Computed values

hybrid DFT (HSE06) predicts that P on In's site next to P on In's site in zinc-blende InP (space group F-43m) (in its lowest form at each charge) has a hydrostatic strain-induced shift in formation energy for charge state q = -2 at ΔV/V = -1.5%, with E_F at the valence band maximum of -90 meV, a hydrostatic strain-induced shift in formation energy for charge state q = -2 at ΔV/V = +1.5%, with E_F at the valence band maximum of 60 meV, a change in defect formation energy at -2% biaxial strain in the (001) plane, most favorable orientation, charge state -2, Fermi level at the VBM of -594 meV, a change in defect formation energy at +2% biaxial strain in the (001) plane, most favorable orientation, charge state -2, Fermi level at the VBM of -355 meV, a change in defect formation energy at -1% strain under uniaxial stress along [110] for charge state -2, most favorable orientation, Fermi level at the VBM of -229 meV and a change in defect formation energy at +1% strain under uniaxial stress along [110] for charge state -2, most favorable orientation, Fermi level at the VBM of -106 meV.